DFT results

| Compound | Symmetry | System | Functional | Remark | Result |
|---|---|---|---|---|---|
| Cr1 Hf2 N3 | Immm, orthorhombic | - | GGA-PBEsol | - | density of states N(E) averaged over approximately EF ± 0.2 eV 0.305 states/eV per atom; degree of spin polarisation around EF -24.61 %; largest on-site spin moment 2.146 Bohr magnetons |
| Rh5Pt2 | I4/mmm | (101) surface, 8.0 Å film | HSE | doubtful: it includes the strain energy of another functional's geometry | surface formation energy 2.40 J/m² |
| Ca1 Ga1 Pt2 Si1(100) surface | P4/nmm, tetragonal | 6.2 Å thin film | GGA-PBEsol | - | surface formation energy 1.18 J/m² |
| Pt5 Rh4(110) surface | I4/mmm, tetragonal | 11.6 Å thin film | PET-MAD-S 1.6 (machine-learned potential) | - | surface formation energy 2.17 J/m² |
| Nb2W2S3Se5 | Pm | neutral Se vacancy (site 3 of 5), 24-atom cell | HSE06+D3(BJ) | - | density of states N(E) averaged over approximately EF ± 0.4 eV 0.281 states/eV per atom |
| Al3 Fe4 Ta1 | P4/mmm, tetragonal | - | GGA-PBEsol | - | lowest optical-branch frequency at the BZ center (negative for an imaginary mode) 95.56 1/cm |
| palladium(II) diphosphate | C2/c, monoclinic | Au_Pd center (site 2 of 2), sublattice concentration 1/8 | r²SCAN | - | substitution energy E_sub 1.21 eV |
| Ge2 Si1 Zr3 | C2/c, monoclinic | - | PET-OMAD-S (machine-learned potential) | - | formation energy -0.94 eV per atom |